Simulation summary

HSE gives RbNaZn2P2 in P-3m1 a min. optical phonon freq. at Γ (imag. as negative) of 60.22 1/cm.

PET-OMat-S (machine-learned potential) gives cubic ZrCo₂Zn in Fm-3m a min. optical phonon freq. at Γ (imag. as negative) of 189.9 1/cm.

r²SCAN gives cubic Ti₈CN in Fm-3m a min. optical phonon freq. at Γ (imag. as negative) of 109.4 1/cm.

HSE06+D3 gives 1T-HfS₂ a min. optical phonon freq. at Γ (imag. as negative) of 158.6 1/cm.

GGA-PBEsol predicts that delafossite CuGaO₂ has a min. optical phonon freq. at Γ (imag. as negative) of 130.5 1/cm, an average κL at 300 K of 29.19 W/m-K, a phonon thermal conductivity κph in the plane normal to c at 300 K of 21.83 W/m-K and a lattice thermal conductivity (κxx + κyy + κzz)/3 at 300 K with one isotope per element of 29.73 W/m-K.

PBEsol0 gives orthorhombic BaYCuSe₃ in Cmcm a min. optical phonon freq. at Γ (imag. as negative) of 50.58 1/cm.

GGA-PBEsol gives rhombohedral Hg₂Zn₃Se₄Te in R3m (-1% (0001) biaxial strain) a min. optical phonon freq. at Γ (imag. as negative) of 18.71 1/cm.

MACE-MPA-0 (machine-learned potential) gives orthorhombic VHf₂WC₄ in Pmmm a min. optical phonon freq. at Γ (imag. as negative) of 51.03 1/cm.

r²SCAN predicts that orthorhombic Ca₂PdZn₂ in Immm has a min. optical phonon freq. at Γ (imag. as negative) of 77.25 1/cm, an electron-phonon interaction constant lambda of 0.413 and a conduction-electron mean free path at 300 K of 7.867 nm.

PET-MAD-S 1.6 (machine-learned potential) gives tetragonal PtSeO₄ in I-4 a min. optical phonon freq. at Γ (imag. as negative) of 161.1 1/cm, an average κL at 300 K of 13.06 W/m-K, a phonon thermal conductivity κph in the plane normal to c at 300 K of 17.43 W/m-K, a κL,c(300 K) of 4.323 W/m-K and a lattice thermal conductivity (κxx + κyy + κzz)/3 at 300 K with one isotope per element of 13.14 W/m-K.

r²SCAN gives rhombohedral MnCo₃ in R-3m (keeping the RuCo₃ lattice) a min. optical phonon freq. at Γ (imag. as negative) of 88.69 1/cm.

GGA-PBEsol gives monoclinic Ca₅NbO₆ in C2/m a min. optical phonon freq. at Γ (imag. as negative) of 179.0 1/cm.

HSE predicts that Bi2O2Te in I4/mmm (-1.6% biaxial strain in the (001) plane) has a min. optical phonon freq. at Γ (imag. as negative) of 40.82 1/cm.

r2SCAN+D3(BJ) predicts that monoclinic SrOBr in C2/m (3 GPa) has a min. optical phonon freq. at Γ (imag. as negative) of 83.53 1/cm.

HSE06+D3 predicts that Al2S2IBr in Cm (+1.2% shear strain between [010] and [100]) has a min. optical phonon freq. at Γ (imag. as negative) of 34.32 1/cm.

r²SCAN gives tetragonal ordered Hf₀.₅Ti₀.₅Au in P4mm (-1.5% (001) biaxial strain) a min. optical phonon freq. at Γ (imag. as negative) of 99.35 1/cm.